We ran PET-OMat-S (machine-learned potential) on TaNbMoP₃ (P3m1, no. 156) and found that its formation energy is -0.85 eV per atom.